* monoclinic HfO2 in P21/c, Nb on Hf's site, charge 0, spin 1/2, about C1 symmetry, nucleus: Hf with 7 O at 2.05 to 2.25 Å, 3.45 Å from the atom with the most spin: DD-PBE0 on HSE06 geometries (remark: hardly checked against measurements for such a metal; the isotropic part lacks core polarization) isotropic hyperfine coupling constant of ¹⁷⁷Hf 5.60 MHz, dipolar ¹⁷⁷Hf hyperfine coupling constant T (A∥ = a_iso + 2T) -0.15 MHz